rhombohedral LaCuSbCl [R3m] | revPBE | formation enthalpy: -0.65 eV per atom
rhombohedral AgAsSe2 [R-3m] | PET-OMat-S (machine-learned potential) | formation enthalpy: -0.07 eV per atom [observed: AgAsSe2 (phase not stated): formation enthalpy = -54.4 kJ/mol (298 K, EMF)]